formula, symmetry, case, theory, result
Ga3AsSb2, "Imm2, #44", uniaxial strain ε = -0.8% along [100], PET-OMAD-S (machine-learned potential), lowest optical phonon at the zone centre (negative if imaginary) 56.53 cm⁻¹
2H-CuAlO2, "P63/mmc, #194", -, MACE-MPA-0 (machine-learned potential), lowest optical phonon at the zone centre (negative if imaginary) 74.26 cm⁻¹
cubic Laves phase LuAl2, -, -, PET-OMat-S (machine-learned potential), lowest optical phonon at the zone centre (negative if imaginary) 107.9 cm⁻¹
ZrNbCN, P4/mmm, -1% uniaxial strain along [001], r2SCAN, lowest optical phonon at the zone centre (negative if imaginary) 197.7 cm⁻¹
GeSi3C3Sn, "Pmm2, #25", -, PET-MAD-S 1.6 (machine-learned potential), lowest optical phonon at the zone centre (negative if imaginary) 104.9 cm⁻¹
Li2BiGaO4, "P-3m1, #164", -, LDA, lowest optical phonon at the zone centre (negative if imaginary) -140.9 cm⁻¹
CoCl2, -, "two-dimensional crystal, +2% in-plane uniaxial strain perpendicular to the shortest lattice vector", MACE-MPA-0 (machine-learned potential), lowest optical phonon at the zone centre (negative if imaginary) 138.4 cm⁻¹
Hg2STe, "P3m1, #156", "under biaxial strain of +1% in the (0001) plane, other dimensions fixed", PBEsol, lowest optical phonon at the zone centre (negative if imaginary) 18.62 cm⁻¹
B4N3P, "Cm, #8", "under biaxial strain of +1.5% in the (001) plane, other dimensions fixed", PBEsol, lowest optical phonon at the zone centre (negative if imaginary) 292.4 cm⁻¹; mean electronic relative permittivity 6.701; long-wavelength refractive index (mean over directions) 2.589
Ga3AlP4, "P-4m2, #115", -, PBEsol, lowest optical phonon at the zone centre (negative if imaginary) 83.84 cm⁻¹; mean electronic relative permittivity 10.07; long-wavelength refractive index (mean over directions) 3.173
γ-InSe, "R3m, #160", uniaxial strain ε = +1.5% along [11-20], PBE+D3(BJ), lowest optical phonon at the zone centre (negative if imaginary) 38.00 cm⁻¹
CaSrSn2O6, "Amm2, #38", -, rigid-ion Morse (force field), lowest optical phonon at the zone centre (negative if imaginary) -29.96 cm⁻¹